## RaTa2O6 (Pbam)
r2SCAN shifted to the HSE06 gap results
static index of refraction (electronic only): 2.07
high-frequency relative permittivity: 4.29
n at 589 nm: 2.12
birefringence in the long-wavelength limit: 0.102
Δn at 589 nm: 0.121
V-number: 32